{"compound": "orthorhombic perovskite TlCaCl3", "method": "HSE06", "calculated band gap [eV]": 4.27}
{"compound": "CdGeTe2", "space_group": "P3m1", "method": "an optimally tuned hybrid with spin-orbit coupling", "calculated band gap [eV]": 1.35}